DFT results

Task: estimate the ωB97M-V/SMD//B3LYP-D4 result for the reaction HF + Ga(OH)2(OGaF(OH)(H2O))(H2O) → GaF2(OH)(H2O) + Ga(OH)3(H2O) in water (un-ionized molecules at 1 M in pure water, without explicit solvation) (remark: checked against only a few measurements; the continuum hydrates HF too weakly).
Answer: ΔG_rxn at 25 °C -0.5 kJ mol⁻¹ and electronic energy change of the reaction 15.4 kJ mol⁻¹

Q: What does DLPNO-CCSD(T)/CBS//B3LYP-D4 plus ωB97M-V/SMD solvation give for the formation of SiH2(GeH3)(ONH2) and GeH4 from NH2OH and SiH2(GeH3)2 in aqueous solution (un-ionized molecules at 1 M in pure water, without explicit solvation) (remark: checked against only a few measurements)?
A: The ΔG_rxn at 25 °C is -47.1 kJ mol⁻¹.

Q: What does DLPNO-CCSD(T)/CBS//B3LYP-D4 plus ωB97M-V/SMD solvation give for the aqueous reaction HF + Sb(OH)2(OSb(OH)2) → SbF(OH)2 + Sb(OH)3 (undissociated molecules at 1 mol/L in pure water, no explicit solvent) (remark: checked against only a few measurements; the continuum hydrates HF too weakly)?
A: The ΔG_rxn at 25 °C is -36.3 kJ mol⁻¹.

Q: What does DLPNO-CCSD(T)/CBS//B3LYP-D4 plus ωB97M-V/SMD solvation give for the aqueous HCl + V(O)(OH)2(OV(O)(OH)2) reaction that gives V(O)Cl(OH)2 + V(O)(OH)3 (un-ionized molecules at 1 M in pure water, without explicit solvation) (remark: checked against only a few measurements; a large T1 diagnostic)?
A: The ΔG_rxn at 25 °C is -12.7 kJ mol⁻¹.

Q: What does LC-ωPBE-D3(BJ)/SMD//B3LYP-D4 give for the aqueous reaction HF + Si(OH)3(OSiF(OSi(OH)3)2) → Si(OH)4 + Si(OH)3(OSiF2(OSi(OH)3)) (un-ionized molecules at 1 M in pure water, without explicit solvation) (remark: checked against only a few measurements; the continuum hydrates HF too weakly)?
A: The ΔG_rxn at 25 °C is -10.3 kJ mol⁻¹.

Q: What does ωB97M-V/C-PCM//B3LYP-D4 give for the formation of TiF4 and Ti(OH)4 from HF and Ti(OH)3(OTiF3) in aqueous solution (un-ionized molecules at 1 M in pure water, without explicit solvation) (remark: checked against only a few measurements)?
A: The ΔG_rxn at 25 °C is -6.7 kJ mol⁻¹.

Q: What does r2SCAN-D4/SMD//B3LYP-D4 give for the aqueous reaction Si(CH3)3(OSi(OH)3) + H3PO4 → Si(CH3)3(OP(O)(OH)2) + Si(OH)4 (un-ionized molecules at 1 M in pure water, without explicit solvation) (remark: checked against only a few measurements)?
A: The ΔG_rxn at 25 °C is -3.4 kJ mol⁻¹.

Task: estimate the DLPNO-CCSD(T)/CBS//B3LYP-D4 plus ωB97M-V/SMD solvation result for the reaction H2O2 + Ga(OH)2(OGaF(OH)(H2O))(H2O) → GaF(OH)(OOH)(H2O) + Ga(OH)3(H2O) in water (un-ionized molecules at 1 M in pure water, without explicit solvation) (remark: checked against only a few measurements).
Answer: ΔG_rxn at 25 °C 43.6 kJ mol⁻¹

Q: What does r2SCAN-D4/SMD//B3LYP-D4 give for the aqueous HF + Zr(OH)3(OSi(OH)3) reaction that gives SiF(OH)3 + Zr(OH)4 (un-ionized molecules at 1 M in pure water, without explicit solvation) (remark: checked against only a few measurements; the continuum hydrates HF too weakly)?
A: The ΔG_rxn at 25 °C is -25.3 kJ mol⁻¹.

Task: estimate the ωB97M-V/SMD//B3LYP-D4 result for the aqueous reaction H2O2 + Si(OH)2(SiH3)2 → H2O + Si(OH)2(SiH3)(OSiH3) (undissociated molecules at 1 mol/L in pure water, no explicit solvent) (remark: checked against only a few measurements).
Answer: ΔG_rxn at 25 °C -546.1 kJ mol⁻¹ and electronic energy change of the reaction -561.4 kJ mol⁻¹

Task: estimate the LC-ωPBE-D3(BJ)/SMD//B3LYP-D4 result for the aqueous reaction H10N6Si4 (SMILES N1[SiH]2N[SiH]3N[SiH]1N[SiH](N2)N3) + H2O → H12N6OSi4 (SMILES N[SiH]1N[SiH]2N[SiH](O)N[SiH](N1)N2) (undissociated molecules at 1 mol/L in pure water, no explicit solvent) (remark: checked against only a few measurements).
Answer: ΔG_rxn at 25 °C -84.5 kJ mol⁻¹

Task: estimate the ωB97M-V/SMD//B3LYP-D4 result for the aqueous reaction Si(OH)2(CH3)2 + H3PO4 → Si(OH)(CH3)2(OP(O)(OH)2) + H2O (undissociated molecules at 1 mol/L in pure water, no explicit solvent) (remark: checked against only a few measurements).
Answer: ΔG_rxn at 25 °C -2.1 kJ mol⁻¹ and electronic energy change of the reaction -22.5 kJ mol⁻¹